Calculated properties

At the ωB97M-V//r2SCAN+rVV10 level, a neutral N atom on P's site in adsorbate-free GaP(110) (1.25 nm² surface cell) (remark: r2SCAN+rVV10 missed its lab check) shows a segregation energy from the sixth atomic layer to the top atomic layer, negative if favourable of -0.20 eV, a 6th-to-2nd-layer segregation energy, negative when segregation is favoured of -0.30 eV, an energy change on moving the atom from the sixth layer to the third layer of 0.09 eV and a ΔE(6→4), negative when favorable of -0.03 eV. At the r2SCAN level, a Ga atom (bonded to 4 O; 3.80 Å from the defect) at an O vacancy (charge 0; the missing O was bonded to 1 Ga and 2 Zn; nearest metals Zn at 1.6 Å, Zn at 1.6 Å, Ga at 1.6 Å, Zn at 3.2 Å and Zn at 3.4 Å) in amorphous Ga-Zn oxide (Ga:Zn = 1:5) (remark: not checked against measurements; a learned potential made the glass; with the core hole its sign may differ) shows an initial-state gallium 1s core-electron binding energy minus its mean value in the film without defects of 0.09 eV and an initial-state Ga 1s core-level shift (CLS) from the same atom's binding energy in the pristine structure of -0.01 eV. At the PBEsol level, S diffusion along the coincidence interface of Ir(111) with bcc Ta(110) (heterointerface cell of 6:5 surface cells at 19.5°, Ta lattice strained to fit by 0.8% and -1.3%) (remark: the same calculation in r2SCAN missed its lab check; an idealized interface; metastable, as the host can rebuild around the defect; may depend on the cell's width) shows an Em(S_Ir–V_Ir) along [-101] of 2.21 eV and an Em(S_Ir–V_Ir) along [1-21] of 2.21 eV. At the r2SCAN+rVV10 level, the etch step (*C)2(*CH)CH + CF3(g) → (*C)2(*CH)C• + CHF3(g) (CF3• taking H) on diamond(100)-(2×1), with one H on each dimer atom (1.01 nm² cell) (remark: this method missed its lab check on barriers; semilocal DFT tends to lower or remove radicals' barriers) shows an energy barrier from the adsorbed reactants to the transition state of 0.24 eV, an energy of the transition state with respect to the infinitely separated reactants of 0.05 eV, a reverse barrier from the adsorbed products of 0.42 eV and an overall activation energy (maximum energy rise from any state to any later state, desorption included) of 0.31 eV. At the PBEsol on HSE06 geometries level, a defect pair of a Ca dopant on a Hf site and a Li interstitial defect in monoclinic hafnium oxide (charge 0, spin 1/2, about C1 symmetry, nucleus: Hf with 7 O at 2.07 to 2.17 Å, 2.07 Å from the atom with the most spin) (remark: this charge is never the stable one; the isotropic part lacks core polarization) shows a Hf-177 isotropic HFCC of -16.6 MHz and a ¹⁷⁷Hf anisotropic hyperfine parameter b (A∥ = a + 2b) of 0.58 MHz. At the HSE06 ΔSCF on r2SCAN geometries level, a Zn atom (neighbours O at 1.99, 2.01 and 2.06 Å; H at 1.56 Å; nearest metal Zn at 2.88 Å; 1.56 Å from the defect) at interstitial H (charge -1; as H on metal; nearest metals Zn at 1.6 Å, Zn at 2.4 Å, Zn at 2.4 Å, Zn at 2.7 Å and Zn at 3.2 Å) in a-InZnO (In:Zn = 1:3) (remark: not checked against measurements; a learned potential made the glass; usually not the lowest form at this charge; includes a lasting rearrangement of the glass; without the cell's charged background, about 0.2 eV higher per unit of positive charge) shows a Zn 2p chemical shift in binding energy, referenced to the average of all Zn sites in the defect-free film of 0.24 eV. According to TASK, an N dangling bond (backed by three Ga) with Se in place of the N near the interface of Si3N4 on the polar faces of Al0.25Ga0.75N (1.0 Å into the Al0.25Ga0.75N from interface 2, the N face, (000-1), of Al0.25Ga0.75N against Si3N4) (remark: one site in one model; shallow levels aren't counted) has a stable charge state q at EF = EV (Al0.25Ga0.75N) of 2 e and a stable charge state for the Fermi level at the Al0.25Ga0.75N conduction band minimum of 0.00 e. At the optB88-vdW//rev-vdW-DF2 level, atomic H adsorbed on Al/Co-terminated CoAl(110) precovered with 6.6 Cl per nm² (0.91 nm² cell) (remark: the same calculation in rev-vdW-DF2 missed its lab check on clean surfaces) shows a reaction energy of formation from gaseous H2 of -0.43 eV and an adsorption energy penalty vs. the clean surface (positive = weaker binding) of 0.25 eV. According to r2SCAN ΔSCF, an O atom (neighbours Zn at 1.95 Å (which has 4 O), In at 2.12 Å (6 O), In at 2.14 Å (5 O), In at 2.29 Å (6 O)) in a-InGaZnO (In:Ga:Zn = 1:1:2) (quenched structure 7, no defects) (remark: not checked against measurements; a learned potential made the glass) has an O 1s chemical shift in binding energy, referenced to the average of all O sites in the defect-free film of -0.27 eV. According to PBEsol, randomly distributed substitutional Mo on Ni sites in nickel monoaluminide (NiAl) [Pm-3m] (6% of Ni sites, equivalent to 2.8 per 100 total lattice sites) has a d_min(Mo–Mo) of 2.46 angstrom, a closest Mo···Ni contact of 2.81 angstrom, a closest Mo···Al contact of 2.48 angstrom, a d_min(Ni–Ni) of 2.76 angstrom, a closest Ni···Al contact of 2.39 angstrom and a d_min(Al–Al) of 2.70 angstrom. At the ωB97M-V/SMD//B3LYP-D4 level, the second transition state in the aqueous cleavage of the Ge-N bond of GeF3-NHGe(OH)3 (a cluster model of the oxidised surface of a nitride of Ge) by water (3 further explicit waters, in pure water, associative path; at this point: H transfer) shows a Wiberg index of the scissile Ge–N bond to the leaving group of 0.82, an IAO charge on the central Ge atom of 1.83 e and an IAO charge on the leaving N of -1.09 e. At the rev-vdW-DF2//r2SCAN+rVV10 level, the removal of one surface atom as InI3(g) on initially bare InP(110), after adsorbing 2.7 I per nm² (1.47 nm² cell) (remark: not checked against measurements; a rebuilt layer, which a real surface needn't reach; an upper bound) shows a lowest removal energy found among the sites, with any ligands supplied by the surface of 4.50 eV. At the HSE06 on r2SCAN geometries level, an O atom (neighbours Ga at 1.87 Å (which has 4 O), Ga at 1.88 Å (4 O), Zn at 1.93 Å (4 O); 2.53 Å from the defect) at an O vacancy (charge 0; the missing O was bonded to 2 Ga and 1 Zn; nearest metals Ga at 1.6 Å, Ga at 1.6 Å, Zn at 2.3 Å, Ga at 2.9 Å and Ga at 3.2 Å) in a-GaZnO (Ga:Zn = 5:1) (remark: such values missed their lab check; a learned potential made the glass) shows a ¹⁷O quadrupolar coupling constant C_Q of 5.82 MHz and an asymmetry parameter η of the electric field gradient tensor of 0.38. According to DD-PBE0 on HSE06 geometries, a defect pair of an Y dopant on an Al site and an Al vacancy in w-aluminum nitride (charge -2, spin 1/2, about Cs symmetry, nucleus: Y with 4 N at 2.17 to 2.26 Å, part of the defect, 4.51 Å from the atom with the most spin) has an integrated spin magnetization in the atom's Voronoi volume of 0.002 electrons. According to PBEsol ΔSCF on r2SCAN+rVV10 geometries, a surface Pt atom (bonded to 9 Pt, and to Si of the adsorbate; 0.2 Å above the adsorbate-free surface's top heavy atom) beside the adsorbed product of the step SiCl4 → SiCl3* + Cl* on clean Pt(111) surface (adsorbate coverage of 0.94 per nm²) (remark: its lab check passed, but had no case like this; the program warned about the relaxation's electronic state; the product may have lower forms) has a BE(Pt 4f7/2) relative to the Fermi edge with single-line experimental calibration of 71.66 eV and a Pt 4f7/2 core-level shift with respect to the substrate line of 0.59 eV. At the r2SCAN level, missing O atom with 2 H atoms added, near the boundary of amorphous ZrO2 on amorphous SiO2 (d_int = 0.3 Å (in a-ZrO2, from interface #1)) (remark: one site in one model; a lower structure may be missing; binding against interstitial H probably comes from the glass's unlike sites, not an attraction; not checked against measurements) shows a binding energy, positive = bound, referenced to 2 separate H interstitial atoms 4.0 Å into the amorphous SiO2, at EF = E_mid(a-ZrO2) of 1.42 eV. At the RPBE//r2SCAN+rVV10 level, the reaction H2(g) + Cl* → H* + HCl(g) (exchange with a surface group; the molecule's H atom bonds to the surface group's Cl atom, and the rest of the molecule stays on the surface) at a surface Ga atom on otherwise clean GaP(110) (next to one H-capped P atom, supercell area 1.25 nm²) (remark: not checked against measurements; includes a rearrangement of the surface; that state lies past the path's highest saddle) shows a reactant adsorption energy (negative if bound) of 0.05 eV. According to r2SCAN, C on O's site in HfZrO4 [Pc] (on the O site with 2 Hf + 2 Zr neighbours at a mean 2.19 Å, net spin 1 μB at charge +3 and 0 μB at charge +2) (remark: it has rearranged away from the named sites; such values missed their lab check) has a reorganization energy in charge state +3, from the optimized geometry of charge state +2 of 1.10 eV, a HR factor, q = +3, starting at the q = +2 geometry of 33, an effective vibrational energy ħΩ of the charge +3 state along the +3/+2 configuration coordinate of 27 meV, a reorganization energy in charge state +2, from the optimized geometry of charge state +3 of 1.03 eV, a HR factor, q = +2, starting at the q = +3 geometry of 33 and an effective vibrational energy ħΩ of the charge +2 state along the +3/+2 configuration coordinate of 25 meV. According to rev-vdW-DF2, N2H4 on Ir(111) in the presence of preadsorbed Cp (1.9 × 10¹⁴ cm⁻²) (surface cell area 1.61 nm²) (remark: the layer has a lower arrangement that the search missed) has a shortest N–Ir bond length between adsorbate and surface of 2.14 angstrom, a N–H bond length in the adsorbate of 1.03 angstrom and an internal N-N bond length of the adsorbate of 1.45 angstrom. At the PBEsol + non-self-consistent spin-orbit coupling on rescaled r2SCAN geometries level, a free-standing (0001) slab, 0.65 nm thick, of osmium (Os) [P63/mmc] (3 atomic planes, ordered array of 7.7 Cl adatoms per nm² on the upper surface, at 300 K, current flow in the [11-20] direction) (remark: not checked against measurements; the adsorbed atoms are so close that they probably repel and overlap) shows a width-normalized ballistic conductance of 8.52 G₀/nm, a G_ballistic/A of 1.02 ×10¹⁵ S/m², a conductance per unit cross section relative to bulk in the ballistic limit of 0.906, a fraction of bulk conductivity at the same constant scattering time of 0.697 and a ballistic conductance normalized to the clean-film value in the same crystallographic direction of 0.702. At the r2SCAN+rVV10 level, a surface Ti atom (bonded to H and 8 Si; level with the adsorbate-free surface's top heavy atom) beside intact adsorbed SiH3(NiPr2) on bare C54-TiSi2(001) (coverage 0.64 per nm²) (remark: the thin slab distorts; the surface is metastable, as it has a lower form; a bond of the surface opens) shows a d_Ti-H of 1.91 angstrom, a d_min(Ti–Si) of 2.57 angstrom and a largest bonded Ti–Si distance of 2.78 angstrom. At the PBE0-D3(BJ)/SMD//B3LYP-D4 with no outer waters level, the aqueous conversion of [Sb(C10H13N2O8)] (roughly square pyramidal, singlet, ligand bound by 2 amine N and 3 carboxyl O, protonated at carboxyl O) to [Sb(C10H13N2O8)(H2O)] (pentagonal pyramidal, singlet, ligand bound by 2 amine N and 3 carboxyl O, protonated at carboxyl O) (balanced by liquid water; ligand, in any protonation state: ethylenediaminetetraacetate) (remark: not checked against measurements) shows a change in standard Gibbs free energy at 25 °C of 29.7 kJ/mol. At the RPBE//rev-vdW-DF2 level, CH3CH2O adsorbed on Mo(110) precovered with 4.5 N(CH3)2 per nm² (1.12 nm² cell) (remark: the same calculation in rev-vdW-DF2 missed its lab check on clean surfaces; the layer rearranges into a higher form than its reference, and a lower one may exist) shows a ΔEf (vs. CH4(g), H2O(g), H2(g)) of 2.16 eV and an adsorption energy penalty vs. the clean surface (positive = weaker binding) of 1.19 eV. At the PBEsol level, the band of the symmetric N-C stretch of CH3 bonded to N (one mode per cell) at the reacting site after the step SiMe3(NMe2) → SiMe3* + NMe2* on adsorbate-free β-Ga2O3(010) surface (cell area 1.4 nm²) (remark: such values missed their lab check in r2SCAN+rVV10; the product may have lower forms) shows a band position (harmonic approximation) of 911 cm⁻¹.